[DFT (PBE)] VGeO4 in Cmmm, #65: electronic DOS in a window of about ±0.2 eV centered on the Fermi energy = 0.479 states/eV per atom, spin polarisation in the vicinity of the Fermi level = 94.18 %, largest local spin magnetic moment μ_spin = 0.789 μB
[DFT (PBE)] AlB2-type MgB2 in P6/mmm, +3% uniaxial strain along [1-100]: min. optical phonon freq. at Γ (imag. as negative) = 315.9 cm-1